Simulation summary

[DFT-PBEsol] chromium vanadium telluride Cr2VTe4 [No. 12], (001) plane strained biaxially by -3%: density of states within about 0.2 eV of the Fermi energy = 0.560 states/eV per atom, DOS spin polarization near E_F = 35.61 %, maximum local spin moment = 2.839 Bohr magnetons, E_strain = 16.68 meV per atom, ⟨σ_∥⟩ (tension positive) = -4.244 GPa
[rSCAN] intermetallic NbMo [No. 65]: density of states within about 0.2 eV of the Fermi energy = 0.600 states/eV per atom, Fermi-surface average of v_F = 7.790 10⁵ m/s
[DFT-PBE] W3Ge2Si4 [No. 42], (010) plane strained biaxially by +1.6% (remark: doubtful): density of states within about 0.2 eV of the Fermi energy = 0.149 states/eV per atom
[DFT (LDA)] intermetallic PtCu [No. 99], [100] axis strained uniaxially by -3%: density of states within about 0.2 eV of the Fermi energy = 0.743 states/eV per atom, uniaxial normal stress (compression negative) = -7.158 GPa